{"compound": "AgInSe2", "space_group": "R-3m", "lab value": "AgInSe2 (I-42d): formation enthalpy = -241.8 kJ/mol", "method": "LDA", "energy of formation [eV per atom]": -0.3}